At the RPBE on r2SCAN geometries level, the recoil ejection of Hf from the surface of monoclinic HfO2(001) hydroxylated with 7.6 bridging OH/nm² (kick along the outward normal to the Hf atom, which has 6 Hf-O bonds to the surface and lies 1.70 Å below the highest atom, 1.06 nm² cell at 0 K) (remark: not checked against measurements) shows a frozen-atom removal energy (to take neutral Hf far away with every atom frozen) of 22.16 eV.